amorphous silicon nitride with 20 at.% incorporated H (SiN:H, simulated as Si44N62H26), reaction Si-N + H2O → Si-OH + H-N of one molecule with one Si-N bond, attack on Si bonded to 4 N, cleaving one typical 1.71 Å bond to N that links 3 Si, at 111° and 131° to that bond
functional: PBE0-D3(BJ) on r2SCAN+rVV10 geometries
remark: the glass is a bond-switching model
calculated electronic gap of the cell at k = 0 before the gas molecule enters: 6.01 eV
calculated Eg (supercell, Γ, pre-reaction complex): 6.00 eV